{"compound": "AuYZn₃", "space_group": "P2₁/m, No. 11", "method": "DFT (r2SCAN)", "worst-axis resistivity scaling figure of merit ρ0 × λ [×10⁻¹⁶ Ω m²]": 19.2}
{"compound": "B₄CrNb", "space_group": "Immm, No. 71", "method": "DFT (r2SCAN)", "worst-axis resistivity scaling figure of merit ρ0 × λ [×10⁻¹⁶ Ω m²]": 22.2}
{"compound": "MgPd4Zn2Ge", "space_group": "P4/mmm", "method": "DFT (r2SCAN)", "worst-axis resistivity scaling figure of merit ρ0 × λ [×10⁻¹⁶ Ω m²]": 10.6}
{"compound": "CoPd2Te6", "space_group": "C2/m", "method": "r2SCAN+rVV10", "worst-axis resistivity scaling figure of merit ρ0 × λ [×10⁻¹⁶ Ω m²]": 33.1}